DFT results

Task: estimate the r2SCAN+rVV10 result for a free-standing Hf0.5Zr0.5O2 slab (parent phase: polar orthorhombic Pca21, orientation: (100), cation layers: 2) (polar along c, Hf and Zr ordered in alternate layers, after adsorption of 2 H2O on each face of the 26 Å² cell) (remark: this method missed its lab check; rough, as the bare film leaves this phase).
Answer: energy change from the bare film (per H2O taken up, negative if favorable) -1.367 eV

Task: estimate the r2SCAN+rVV10 result for Zr(NMe2)4 adsorbed on Si(100)-(2×1), with one Cl on each dimer atom (intact molecule, surface coverage 0.85 nm^-2) (remark: the gap nearly closes, so it's sensitive to the cell and method; at best metastable, as a reacted form is lower in r2SCAN+rVV10).
Answer: deformation energy of the surface 0.00 eV, deformation energy of the adsorbate 0.01 eV, interaction energy of the deformed adsorbate and surface -0.61 eV and nonlocal dispersion term of the adsorption energy -0.47 eV

Q: What does GGA-PBEsol give for polar orthorhombic ZrO2 whose cation sites are 6.25% Gd and 3.12% Ge, with 1.56% of the O sites vacant to compensate (zero external stress, single Zr29Gd2GeO63 SQS cell, concerted ferroelectric switching via tetragonal geometry) (remark: the same calculation in r2SCAN+rVV10 missed its lab check; probably an upper bound; real films switch at far lower fields)?
A: The intrinsic coercive field from the path's steepest slope (forward) is 8.8 MV/cm and the intrinsic coercive field from the path's steepest slope (backward) is 6.3 MV/cm.

Q: What does RPBE ΔSCF on r2SCAN+rVV10 geometries give for a surface Ru atom (bonded to 6 Al and 4 Ru, and to Si and I of the adsorbate; 0.2 Å above the adsorbate-free surface's top heavy atom) beside reacted SiH2I2 (split into SiH (on Ru), H (on Ru), I (on Ru) and I (on Al and Ru)) on clean (110)-oriented RuAl surface (adsorbate coverage of 1.00 per nm²) (remark: its lab check passed, but had no case like this; its calibration, in a metal, may not carry over; other products may be lower)?
A: The core-level Ru 3d5/2 binding energy (from the Fermi level, calibrated to one measured line) is 279.11 eV.

Task: estimate the CCSD(T)//ωB97X-D3(BJ) result for the reaction MoOFCl(g) + e⁻ → MoFCl⁻(g) + O(g) (remark: not checked against measurements; a large triples correction).
Answer: thermochemical threshold energy at 0 K 4.88 eV

Task: estimate the HISS result for interstitial Cl in amorphous In-Ga-Zn-O with an In:Ga:Zn atomic ratio of 1:3:6 (EF at the CBM, referenced to ½Cl2) (remark: a learned potential made the glass; not checked against measurements).
Answer: standard deviation over sites of the formation energy (charge -1) 0.25 eV

Task: estimate the B2GP-PLYP-D3(BJ)//ωB97X-D3(BJ) result for CBr2I2 → CBr2I + I (gas phase) (remark: not checked against measurements).
Answer: bond dissociation energy at 0 K 1.68 eV

Task: estimate the scalar-relativistic PBE0 result for a single gas-phase pair of neutral Rh and Tl atoms (collision treated classically, repulsive wall only, lowest state found, as a function of relative translational energy) (remark: not checked against measurements).
Answer: momentum-transfer cross section (at 100 eV) 5.63 Å², momentum-transfer cross section (at 300 eV) 3.68 Å², momentum-transfer cross section (at 1000 eV) 2.11 Å² and momentum-transfer cross section (at 3000 eV) 1.19 Å²

Q: What does HSE06 (partly with r2SCAN force constants) + T-matrix and Boltzmann transport give for a tin dopant on an aluminum site (Sn(Al)) in alpha-aluminium oxide (q = -1, without phonon-carrier scattering, orientational average) (remark: the same calculation in r2SCAN missed its lab check on dopants that give free carriers; the defect's scattering is probably a little low; may not be converged in the phonon mesh)?
A: The threshold defect concentration (lowering the lattice thermal conductivity at 300 K by 10%) is 1.6e+19 cm⁻³ and the threshold defect concentration (lowering the lattice thermal conductivity at 300 K by 50%) is 2.8e+20 cm⁻³.

Q: What does ωB97M-V//ωB97X-D3(BJ) give for the gas-phase dissociative ionization e⁻ + PhCN → C7H4N⁺ (SMILES N#Cc1[c]cccc1) + H + 2 e⁻ (parent molecule: benzonitrile)?
A: The thermochemical threshold energy at 0 K is 13.79 eV.

Task: estimate the RPBE//rev-vdW-DF2 result for the reaction Mo(PhEt)2* + O* → Mo(PhEt)* + cyclo[C(CH2CH3)(O)CHCHCHCHCH]* on Mo(321) (PhEt: ethylbenzene) (remark: close to its periodic image, so may depend on the cell's size; the saddle is only one stage's, and another may be higher; DFT didn't follow the whole path).
Answer: activation barrier from the separately adsorbed reactants 2.45 eV

Task: estimate the harmonic transition-state theory on RPBE//rev-vdW-DF2 result for dissociation of adsorbed CO2 into CO* and O* on Si-terminated t-WSi2(112) (tetragonal) (remark: the surface itself rearranges).
Answer: log10 of the backward rate constant in s⁻¹ (300 °C, per site at unit coverages) 7.7

Task: estimate the BEEF-vdW on rev-vdW-DF2 geometries result for an ordered monolayer of the phosphonic acid C11H25O3P (R-PO(OH)2 → RPO3H* + ½ H2, R = undecyl) on unfunctionalized TiN(100) (Γ = 3.74 molecules nm⁻², 1/cell) (remark: this kind of calculation missed its lab check; such changes were mostly too negative).
Answer: change in work function on coating 0.64 eV

Task: estimate the RPBE + defect scattering theory result for calcium monosilicide [Cmcm, orthorhombic] (remark: not checked against measurements; this defect holds the excess only below a site fraction of about 2e-04 at 400 °C).
Answer: residual resistivity per at.% of excess Si (dilute limit, with Ca vacancy as the compensating defect) 57.0 μΩ cm

Q: What does LAK on r2SCAN geometries give for an O atom (neighbours Ga at 1.89 Å (which has 4 O), Zn at 2.02 Å (4 O), In at 2.24 Å (6 O), In at 2.42 Å (5 O); 2.7 Å from the defect) at an O vacancy (charge 0; the missing O was bonded to 4 In; nearest metals In at 1.7 Å, In at 1.9 Å, In at 2.1 Å, In at 2.6 Å and Zn at 3.2 Å) in amorphous oxide with a metal composition of In:Ga:Zn = 5:1:3 (remark: such values missed their lab check; a learned potential made the glass; it may ionize in a larger cell)?
A: The quadrupole coupling C_Q of ¹⁷O is 1.77 MHz and the field-gradient asymmetry η is 0.37.

Task: estimate the PBEsol ΔSCF on r2SCAN+rVV10 geometries result for an F atom (bonded to 2 Ru of the surface) of reacted SF6 (split into F3S (with no bond to the surface) and 3 × F (on Ru)) on O(2×2)/Ru(0001) surface with hcp-site O at 1/4 ML coverage (adsorbate coverage of 0.99 per nm²) (remark: its lab check passed, but had no case like this; other products may be lower).
Answer: core-level F 1s binding energy (from the Fermi level, calibrated to one measured line) 683.06 eV

Q: What does HISS give for an N vacancy near the interface of Si4O5N2 on Si(001) (1.9 Å into the amorphous Si4O5N2 from interface 2, at a site bonded to 3 Si, Fermi level at the VBM of Si, against N2 molecules) (remark: one site in one model; not checked against measurements)?
A: The formation energy (charge -1) is 6.98 eV.

Q: What does HSE06 on r2SCAN geometries give for a Zn atom (bonded to 4 O at 1.87 to 1.97 Å) in gallium zinc oxide (amorphous, 1 Ga per 1 Zn) (melt-quench model no. 1, without defects) (remark: such values missed their lab check; a learned potential made the glass)?
A: The quadrupole coupling C_Q of ⁶⁷Zn is -19.8 MHz.

Q: What does HSE06-D3(BJ)//r2SCAN+rVV10 give for the reaction Cl* + H* → HCl(g) (recombinative desorption) at neighbouring atoms of two dimers in one row (Si-Cl and Si-H) on otherwise clean Si(001)-2×1 with one As atom occupying the closest equivalent top site that is not bonded to the site (2.36 nm² surface cell) (remark: not checked against measurements)?
A: The reaction energy (to the separated products) is 2.75 eV.

Q: What does HSE06 on r2SCAN geometries give for a Ga atom (neighbours O at 1.77, 1.79 and 1.88 Å; nearest metal Zn at 2.94 Å; 1.78 Å from the defect) at an O vacancy (charge +1; the missing O was bonded to 2 Ga and 1 Zn; nearest metals Ga at 1.8 Å, Ga at 1.8 Å, Zn at 2.4 Å, Ga at 3.9 Å and In at 3.9 Å) in InGaZnO4 (amorphous) (remark: not checked against measurements; a learned potential made the glass; this method's Ga and In couplings were 30 to 70% too small in two measured radicals; the isotropic part lacks core polarization; this form is never the stable one in HSE06)?
A: The isotropic ⁶⁹Ga hyperfine coupling is 590 MHz, the principal ⁶⁹Ga hyperfine value (smallest in size) is 538 MHz, the principal ⁶⁹Ga hyperfine value (middle in size) is 542 MHz and the principal ⁶⁹Ga hyperfine value (largest in size) is 691 MHz.

Task: estimate the transition-state theory with Eckart tunneling on r2SCAN-D4//ωB97X-D3(BJ) result for the gas-phase reaction CH3CH2OH + Si(OH)(OSiH3)3 → H2O + Si(OSiH3)3(OCH2CH3) (second reactant: a molecular model of a lone silanol; surface modeled: silica) (remark: not checked against measurements).
Answer: log10 of the rate constant in cm³ molecule⁻¹ s⁻¹ (100 °C, high-pressure limit) -26.7, log10 of the rate constant in cm³ molecule⁻¹ s⁻¹ (200 °C, high-pressure limit) -24.7, log10 of the rate constant in cm³ molecule⁻¹ s⁻¹ (300 °C, high-pressure limit) -23.3 and log10 of the rate constant in cm³ molecule⁻¹ s⁻¹ (400 °C, high-pressure limit) -22.3

Q: What does B3LYP-D4/C-PCM give for the third transition state in the aqueous cleavage of the Si-Si bond of SiF-Si across the dimer of a nine-atom cage cut from Si(100) and capped with H (a cluster model of silicon) by OH⁻ (3 further explicit waters, etchant at 1 mol/L, associative path; at this point: H transfer)?
A: The Si-Si distance (bond to the leaving group) is 3.943 Å and the magnitude of the imaginary frequency is 969 cm-1.

Q: What does RPBE//r2SCAN+rVV10 give for the reaction Rh* + 3 Hhfac(g) → Rh(hfac)3(g) + 1.5 H2(g) at the added Rh atom (originally bonded to 3 Rh) on Rh(111) with one atom added on the surface (1.55 nm² surface cell) (remark: not checked against measurements; its electronic state is in doubt; r2SCAN+rVV10's magnetism here may be an artefact)?
A: The overall reaction energy per atom removed is -0.24 eV.

Q: What does one-shot HSE06 on r2SCAN+rVV10 orbitals and geometries give for a substrate-free ultrathin film of anatase-type TiO2 (parent space group I41/amd, (101) orientation, 6 cation layers) (before adsorption) (remark: not checked against measurements; one-shot gaps come out too wide in this compound; the k-mesh can miss a band edge)?
A: The electron affinity (from the bulk band edge, mean of both faces) is 4.38 eV.